Calculated properties

ordered Cs0.5Rb0.5Na2CuS2 (space group Cmmm, orthorhombic) was studied in PBEsol, where its CBM effective mass equals 0.36 m_0. Within PBEsol, 4H hexagonal Ag (uniaxial [11-20] strain of -2.4%) is found to have a wavenumber of the lowest-lying optical phonon at the Brillouin zone centre (negative if imaginary) of 48.93 cm^-1. Within SevenNet-0 (machine-learned potential), Y3AlSb4 (space group R3m) is found to have a wavenumber of the lowest-lying optical phonon at the Brillouin zone centre (negative if imaginary) of 14.44 cm^-1. Within HSE06, SrPd2As2 (space group I4/mmm) (on the lattice of SrCo2As2) (remark: doubtful: it relaxed to a cell whose proportions differ from the given one's by over 8%) is found to have a density of states N(E) averaged over approximately EF ± 0.2 eV of 0.301 states/eV per atom. NaNiCl3 (space group R-3) was studied in MACE-MPA-0 (machine-learned potential), where its E_form equals -1.14 eV/atom. ordered Zn0.4Cd0.6S0.4Te0.6 (space group Imm2, orthorhombic) was studied in HSE06, where its theoretical energy band gap equals 1.40 eV. Within PBEsol, InAl2NSb2 (space group Imm2) is found to have an E_form of -0.20 eV/atom. Ca2AlSi3 (space group Imm2, orthorhombic) was studied in HSE06, where its density of states N(E) averaged over approximately EF ± 0.2 eV equals 0.281 states/eV per atom.